{"formula": "LaAg₃Al", "sg": "#107", "case": "indium atom occupying an aluminum lattice site (In_Al), substitution level 1/5", "xc": "r2SCAN+SOC", "density of states within about 0.4 eV of the Fermi energy [states/eV per atom]": 0.682}
{"formula": "WMo₂S₆", "sg": "#8", "xc": "LDA", "remark": "doubtful", "electron effective mass m* [m₀]": 0.61}
{"formula": "Rh₂NiAl₄ (10-11)", "sg": "#166", "case": "14.1 Å thick layer", "xc": "TM", "density of states within about 0.2 eV of the Fermi energy [states/eV per atom]": 0.355}
{"formula": "La₂Ni₄SbAs₃", "sg": "#115", "case": "gallium atom occupying an antimony lattice site (Ga_Sb), substitution level 1/4", "xc": "GGA-PBEsol", "density of states within about 0.4 eV of the Fermi energy [states/eV per atom]": 0.551}